Compound	Space group	Theory	Remark	Total magnetic moment per atom [μ_B/atom]
grattarolaite (Fe3O3(PO4))	-	HSE06	-	0.0
In3CrO6	R-3	r2SCAN	the magnetic order is undecided	0.0
Ir2Ga	Pnma	r2SCANh	-	0.0
SrTa2O6	Pnma	HSE06	-	0.0
ordered Hg0.5Cd0.5Te0.5Se0.5	R3m	HSE06+D3	-	0.0
hercynite (FeAl2O4)	-	r2SCAN	-	0.0
Mg4Ag3Al	Im-3m	r2SCAN	-	0.0
La2MgIrO6	P21/c	r2SCAN	-	0.0